First-principles data

We ran DFT-r2SCAN on NiPt2 in I4/mmm and found that its E_f is -0.12 eV atom⁻¹.
We ran DFT-PBEsol on In4AlPAs4 in R3m (-1% strain applied along the [11-20] axis) (remark: without LO-TO splitting) and found that its highest-frequency Γ mode without LO–TO splitting is 354 1/cm.
We ran Stillinger-Weber (force field) on Hg4CdSe4Te in Imm2 and found that its polycrystalline shear modulus in the Voigt-Reuss-Hill approximation is 18.92 GPa, its Hill-averaged Young's modulus is 50.30 GPa, its VRH Poisson's ratio is 0.329, its polycrystalline longitudinal sound velocity is 3.102 km/s, its polycrystalline shear wave velocity is 1.565 km/s and its elastic Debye temperature θ_D is 169.6 K.
When chalcopyrite CuGaSe2 in I-42d (+1% biaxial strain in the (100) plane) is calculated with DFT-PBEsol, the elastic strain energy is 1.119 meV per atom and the ⟨σ_∥⟩ (tension positive) is 0.829 GPa.
We ran DFT-PBEsol on MgCdZn2Te4 in P3m1 and found that its elastic tensor component C13 is 27.45 GPa, its elastic tensor component C33 is 81.62 GPa, its elastic tensor component C44 is 13.30 GPa, its VRH Poisson's ratio is 0.331, its polycrystalline longitudinal sound velocity is 3.518 km/s and its polycrystalline shear wave velocity is 1.770 km/s.
We ran PET-OMAD-S (machine-learned potential) on In2AlNSb2 in I-4m2 and found that its E_f is 0.14 eV atom⁻¹.
When Ir2CuAl6 in P-3m1 is calculated with DFT-PBEsol, the elastic tensor component C33 is 188.3 GPa, the elastic tensor component C44 is 36.87 GPa, the VRH Poisson's ratio is 0.359, the polycrystalline longitudinal sound velocity is 5.093 km/s, the polycrystalline shear wave velocity is 2.390 km/s and the elastic Debye temperature θ_D is 315.2 K.
When Cs2AcLaSe4 in P2/m is calculated with PET-MAD-S 1.6 (machine-learned potential), the E_f is -2.09 eV atom⁻¹.